DFT results

## low-density a-InGaZnO4 model with ρ = 4.75 g·cm⁻³, O atom (bonded to 1 In, 1 Ga and 1 Zn; 2.74 Å from the defect) at interstitial H (charge +1; as a hydroxyl; nearest metals In at 2.5 Å, In at 2.6 Å, In at 2.7 Å, Zn at 2.9 Å and Ga at 3.2 Å)
DFT-r2SCAN results
remark: not checked against measurements; a learned potential made the glass; without the cell's charged background, about 0.2 eV higher per unit of positive charge; with the core hole its sign may differ
O 1s binding energy shift in the initial-state approximation, relative to the O mean in the pristine film: 0.58 eV
defect-induced initial-state shift in the O 1s binding energy of the same atom: 0.14 eV

## α-quartz SiO2, carbon atom occupying an oxygen lattice site (C_O), net spin 0 μB at charge +2 and 1 μB at charge +1
DD-r²SCAN results
remark: one charge is never the lowest (negative U); such values missed their lab check
vertical PL energy, conduction band electron captured by the defect at q = +2: 5.19 eV
vertical defect-to-conduction-band transition energy, initial charge +1: 8.52 eV
Eem^vert (h⁺ capture, initial q = +1): 2.07 eV
vertical absorption energy for exciting a valence band electron to the defect at charge +2: 5.39 eV

## bare (0001) face of ruthenium, reaction RuO4 → RuO3* + O* at a full inhibitor layer of (dimethylamino)trimethylsilane (bound by SiMe3(NMe2) → SiC5H14N* + ½ H2; 1.9 per nm²), 1.57 nm² cell
r²SCAN+rVV10 results
remark: not checked against measurements; the inhibitors move aside, over an unknown barrier
reaction energy before product desorption, relative to the separated reactants: -4.75 eV

## Si(111), with one H on each top Si atom, etch step (*Si)GeH2F + HCl(g) → *SiH + GeH2ClF(g) (HCl breaking the last Ge-Si back bond), 1.15 nm² cell
HSE06-D3(BJ)//r²SCAN+rVV10 with a CCSD(T) cluster correction results
remark: not checked against measurements
energy of adsorption before reaction (negative = favourable): -0.29 eV
relative energy of the separated products (separated reactants = 0): -0.20 eV
energy of reaction from infinitely separated reactants to surface-bound products prior to desorption: -0.42 eV
desorption energy of the gas-phase product: 0.21 eV